Calculated properties

Task: estimate the r²SCAN+rVV10 result for a Pd monomer at a close-packed step on Ag(100).
Answer: first-neighbor distance to Ag at the foot of the step 2.66 angstrom, Bader charge at the foot of the step -0.23 e and Hirshfeld spin moment, absolute value, at the step's foot 0.00 μ_B